Calculated properties

| Compound | Symmetry | System | Functional | Remark | Calculated band gap [eV] | experiment |
|---|---|---|---|---|---|---|
| Gd-211 (BaCuGd2O5) | - | - | PBE0 | - | 4.40 | - |
| I4Si | Pa-3, cubic | - | HSE06 | - | 4.01 | - |
| skutterudite RhSb3 | - | - | rev-vdW-DF2 | - | 0.00 | - |
| S3Tm2 | Ia-3, cubic | structure from r2SCAN relaxation | r2SCAN's gap plus its shift to 300 K, by PBEsol's harmonic phonons, and in part a learned potential's expansion of a structure that it relaxed and DFT didn't | 4f levels left out | 2.45 | S3Tm2 (cubic): band gap = 2.43 eV |